Computed values

ZnSrBa (F-43m, No. 216); DFT (r2SCAN); volume: 43 Å³/atom
AlIn2As3 (P3m1, No. 156); PBEsol+D3(BJ); volume: 26 Å³/atom
MoTa2V3C6 (P4mm, No. 99); SevenNet-0 (machine-learned potential) (remark: without LO-TO splitting); highest zone-center phonon: 624 cm-1
MnCr3Hf2 (R-3m, No. 166); DFT (r2SCAN); volume: 14 Å³/atom
Ga4N3As (P3m1, No. 156), (10-10) in-plane biaxial strain of +3%; DFT (PBEsol); density of states within about 0.2 eV of the Fermi level: 0.158 states/eV per atom; mean in-plane stress, positive in tension: 7.031 GPa
GaIr2Ti (I4/mmm, No. 139); MACE-MPA-0 (machine-learned potential); formation energy: -0.8 eV/atom
Zr3NbTi4Ge4 (Amm2); DFT (PBEsol); volume: 17 Å³/atom
YSbS4 (P2/m, No. 10); r2SCAN+D3(BJ); highest zone-centre vibration of the computed cell: 319.5 cm⁻¹
GaGeSbSe4 (R3m), on the lattice of ScGeSbSe4; rVV10 (remark: without LO-TO splitting); highest zone-center phonon: 216 cm-1
Cd2OSe (Pnma, No. 62); SevenNet-l3i5 (machine-learned potential); formation energy: -0.7 eV/atom
ThCs2Cl5I (I4mm, No. 107); HSE06+BSE (remark: doubtful); binding energy of the lowest direct exciton: 1.610 eV; energy of the lowest bright exciton: 3.714 eV; refractive index at 589 nm with excitons: 1.861
CdZnSr4As4 (Cm, No. 8), lattice parameters set to Ca4ZnCdAs4 values; DFT (PBEsol); lowest optical phonon at the zone centre (negative if imaginary): 75.48 cm⁻¹
Al2GaBN4 (I-4, No. 82); PET-MAD-S 1.6 (machine-learned potential); formation energy: -1.1 eV/atom
CaSr2O3 (P-3m1, No. 164), (0001) in-plane biaxial strain of -0.5%; rigid-ion Morse (force field); lowest optical phonon at the zone centre (negative if imaginary): 110.9 cm⁻¹
YCuNiP2 (I-4m2); HSE12s+SOC; calculated band gap: 0.0 eV
AlZr2N (R-3m, No. 166); DFT (r2SCAN); elastic constant C13: 93.15 GPa; elastic constant C33: 234.8 GPa; elastic constant C44: 84.43 GPa; Poisson's ratio (Hill average): 0.254; longitudinal speed of sound in a polycrystal: 6.762 km/s; transverse speed of sound in a polycrystal: 3.881 km/s